Simulation summary

[MACE-MPA-0 (machine-learned potential)] GeS, two-dimensional structure, both in-plane lattice constants changed by -2%: E_strain = 5.482 meV per atom, average in-plane stress (tensile positive) = -1.169 N/m